{"formula": "tetragonal SrTiO3", "sg": "I4/mcm", "case": "Ag on Ti's site, charge 0, spin 1/2, about C1 symmetry", "xc": "PBEsol on HSE06 geometries", "remark": "this charge is never the stable one; some of the distortion may be the host's own", "spin population summed over all Ag atoms [electrons]": 0.34, "spin population summed over all O atoms [electrons]": 0.60, "spin population summed over all Sr atoms [electrons]": -0.01, "spin population summed over all Ti atoms [electrons]": 0.08}
{"formula": "wurtzite ZnO", "sg": "P6₃mc, no. 186", "case": "silver–indium complex (Ag_Zn–In_Zn), +1 charge state, S = 1/2, symmetry close to C1", "xc": "r2SCAN on HSE06 geometries", "spin population summed over all Ag atoms [electrons]": 0.37, "spin population summed over all In atoms [electrons]": 0.00, "spin population summed over all O atoms [electrons]": 0.58, "spin population summed over all Zn atoms [electrons]": 0.05}